α-Sn(110) in Fd-3m (11.6 Å film, hydrogen-capped) was studied in PBEsol, where its electron affinity equals 4.1 eV.
Within PET-MAD-S 1.6 (machine-learned potential), InSc₂N₃(100) in C2/m (14.2 Å film) is found to have a surface energy of 2.5 J/m2.